Computed values

Formula & Space group & Case & Functional & Remark & Result \\
\hline
O6 Pd3 Zn1 & Cmmm, #65 & Cu$_{\mathrm{Zn}}$, 1 in 4 & r2SCAN meta-GGA & - & cell spin magnetic moment 1 μB; largest local magnetic moment (spin contribution) 0.631 μB \\
D019 WIr$_{3}$(10$\bar{1}$0) surface & - & 9.5 Å film & HSE06 hybrid DFT & - & mean density of states in a window of roughly ±0.2 eV centred on E$_{F}$ 0.430 states/eV per atom \\
Ba3 Ra1 Te4 & Pm$\bar{3}$m, #221 & - & DFT (PBEsol) & - & low-frequency dielectric constant 13.1 \\
Sr3Bi2 & R-3c & - & SCAN+rVV10 & doubtful: it includes the strain energy of another functional's geometry & E$_{form}$ -0.93 eV/atom \\
O8 U3(100) surface & Cmmm, #65 & 6.9 Å film & DFT (PBEsol) & - & surface energy per unit area 0.62 J/m2 \\
As8 Sc3 Y5 & R$\bar{3}$m, #166 & neutral V$_{\mathrm{As}}$ (next to 3 Sc and 3 Y), 32-atom cell & MS1 & doubtful & cell spin magnetic moment 0.000 μB; largest local magnetic moment (spin contribution) 0.000 μB \\
Al1 Ni3(001) surface & Pmmn, #59 & 8.6 Å film & SCAN+rVV10 & - & E$_{vac}$ − E$_{F}$ 4.98 eV \\
Cd1 Na1 Sb1 & P4/nmm, #129 & Cu$_{\mathrm{Cd}}$, 1 in 8 & r2SCAN meta-GGA & - & substitution energy E$_{sub}$ 0.65 eV \\
Mg4Au2Zn & R-3m & In substituting for Zn, 1 in 7 & HSE06 hybrid DFT & - & mean density of states in a window of roughly ±0.4 eV centred on E$_{F}$ 0.251 states/eV per atom \\
Co3NiS8 & C2/m & - & rVV10 & - & mean atomic volume 15.8 Å³ per atom \\
Cl5 Cs2 Tl3(010) surface & C2/m, #12 & 4.6 Å film & HSE06 hybrid DFT & - & conduction band minimum below the vacuum level 1.01 eV \\
Ag3Cu & P4/nmm & (101) surface, 8.4 Å film & HSE06 hybrid DFT & doubtful: it includes the strain energy of another functional's geometry & surface energy per unit area 1.00 J/m2 \\
FePt2 & P-62m & (10-10) surface, 6.4 Å film & r2SCAN meta-GGA & - & ⟨d$_{NN}$⟩ 2.597 angstrom; geometric slab thickness excluding atomic radii 4.582 angstrom; shortest interatomic distance 2.524 angstrom \\
Mg3 O4 Zn1 & P$\bar{4}$3m, #215 & Ga$_{\mathrm{Zn}}$, 1 in 4 & r2SCAN meta-GGA & doubtful & substitution energy E$_{sub}$ 0.84 eV \\
beta-TaNO & P21/c & - & HSE06 hybrid DFT & - & E$_{form}$ -2.03 eV/atom \\
Sc3Bi2Te & C2/c & - & SOGGA & - & mean density of states in a window of roughly ±0.4 eV centred on E$_{F}$ 0.503 states/eV per atom \\